DFT results

T-phase (P4mm) PbTiO3 (001) layer between two grounded Pt (001) contacts, 17 cation planes thick, ending in TiO2, fcc Pt strained to fit the film, abrupt single-domain model, with Sn in place of all the outermost cations at its top interface, at the bottom electrode by PBEsol with a finer k-mesh on r2SCAN+rVV10 geometries (remark: the same calculation in r2SCAN+rVV10 missed its lab check; carriers spilled into the film in r2SCAN+rVV10, so barriers and fields reflect a pinned band edge, not the interface; includes any change in the interface's bonding) => Φ_n(P away from electrode) − Φ_n(P toward electrode) 0.66 eV
zero-bias junction of w-GaN(0001) with Ti-terminated TiN(111) on both sides, t_FE = 8 cation layers, TiN (rock salt) strained to the FE, abrupt interfaces, single domain by PBEsol on r2SCAN+rVV10 geometries (remark: the same calculation in r2SCAN+rVV10 missed its lab check; the electrode is strained by up to 6.6%; carriers spilled into the film in r2SCAN+rVV10, so barriers and fields reflect a pinned band edge, not the interface; includes any change in the interface's bonding) => Φ_n(P away from electrode) − Φ_n(P toward electrode) -0.60 eV